At the DFT (r2SCAN) level, a (100) slab of B2 VTc (Tc-terminated, with V beneath) shows a work function of 3.89 eV.

At the hybrid DFT (HSE06) level, the point defect V_Mg in MgHgZn2S4 (space group No. 121) shows a transition level above valence band (+2/0) of 0.84 eV, a transition level below conduction band (+2/0) of 1.84 eV, a transition level above valence band (0/-2) of 1.31 eV and a transition level below conduction band (0/-2) of 1.37 eV.

According to r2SCAN+U, a (100) slab of beta-Sr2VO4 (O-terminated, with Sr, SrO, SrO, VO, O, O, VO, SrO, SrO, Sr, O, SrO2, V, O, O, V and SrO beneath, from the bulk band edges) (remark: The ionisation energy lies outside the usual range, so it may be wrong) has an electron affinity of 0.60 eV.

At the r2SCAN with HSE06 band edges level, the point defect H_i in skutterudite iridium triphosphide shows a transition level above valence band (0/-1) of 0.01 eV and a transition level below conduction band (0/-1) of 0.71 eV.

According to r2SCAN with HSE06 band edges, vanadium incorporated on the Cu sublattice in SrCuSbOSe2 (space group No. 11) (growth conditions most conducive to defect formation) (remark: further charges may be stable) has a formation energy with Fermi level at valence band top (charge -2) of 7.05 eV, a formation energy with Fermi level at valence band top (charge -3) of 8.88 eV and a formation energy with Fermi level at valence band top (charge -4) of 10.63 eV.

According to r2SCAN+rVV10 with HSE06 band edges, the point defect C_As in CdSnAsP (space group No. 24) has a transition level above valence band (0/-1) of 0.03 eV and a transition level below conduction band (0/-1) of 0.72 eV.

At the DFT (r2SCAN) level, a self-trapped hole in RhF3 (space group R-3c) (remark: no self-trapped carrier was found) shows a trapping energy of 0.00 eV.

According to hybrid DFT (HSE06), a (101) slab of Sc(NH3)Br3 (space group No. 2) (H-terminated, with H and Br beneath, from the bulk band edges) has an electron affinity of 3.02 eV.

At the hybrid DFT (HSE06) level, a (101) slab of Cu2GaBS4 (space group No. 82) (S-terminated, with B, S and Ga beneath, from the bulk band edges) shows an ionization potential of 6.25 eV.

According to DFT (r2SCAN), a (101) slab of RbF·H2O (space group No. 62) (RbO2-terminated, with 2 H beneath, from the bulk band edges) has an ionization potential of 6.91 eV.

At the DFT (r2SCAN) level, a (10-10) slab of La10Si8O3 (space group No. 191) (terminated by a half layer of La2O2, with La beneath) shows a surface energy of 0.90 J/m2.

According to r2SCAN with HSE06 band edges, the point defect V_O in Pr5Si2O8(SeO3)3F (space group No. 2) (site multiplicity 2, Wyckoff letter i, coordinates 0.35, 0.69, 0.32) (remark: further charges may be stable) has an emission width at 300 K (hole capture at charge 0) of 0.67 eV.

According to r2SCAN with HSE06 band edges, the point defect Ga_Si in BaGa2Si2O8 (space group No. 15) (8f position, fractional coordinates 0.14, 0.07, 0.9, synthesis conditions most favouring the defect) has a formation energy with Fermi level in mid gap of 1.04 eV.

At the r2SCAN with HSE06 band edges level, Ca vacancy in Ca2Ge3O8 (space group C2/m) shows an emission width at 300 K (electron capture at charge -1) of 0.73 eV.

At the DFT (r2SCAN) level, a (111) slab of XA-type Fe2CoSi (terminated by a half layer of Fe, with Si beneath) shows a work function of 4.15 eV.

At the r2SCAN+rVV10 with HSE06 band edges level, the point defect Ta_i in Ta6O13(TeO3)2 (space group No. 176) (remark: further charges may be stable) shows a unpaired electrons (charge +5) of 0.00, a unpaired electrons (charge +4) of 1, a unpaired electrons (charge +2) of 1 and a unpaired electrons (charge -1) of 0.00.